| crystal | symmetry | method | formation energy [eV per atom] |
|---|---|---|---|
| Pt3CoY2Si4 | P-4m2, #115 | SevenNet-0 (machine-learned potential) | -1.03 |